crystal & symmetry & functional & remark & B_0 [GPa] \\
\hline
Zn₄Pd₅Ta & P4/mmm & GGA-PBEsol & - & 178 \\
CuZnMgSrSi₂ & C2/m & PET-OMat-S (machine-learned potential) & - & 62 \\
Zn₂Au₂MgSr & P-3m1 & GGA-PBEsol & - & 66 \\
Sc₃Y₅As₈ & R-3m & r²SCAN & - & 84 \\
MoWSe₂Te₂ & C2/m & SevenNet-l3i5+D3(BJ) (machine-learned potential) & - & 53 \\
SnZnRh & F-43m & GGA-PBEsol & - & 123 \\
BiZn₂Sr₂AsF₂ & Imma & SevenNet-0 (machine-learned potential) & doubtful: the cell is unstable against strain in DFT & 47 \\
IrBaGe & P4/nmm & MACE-MPA-0 (machine-learned potential) & - & 27 \\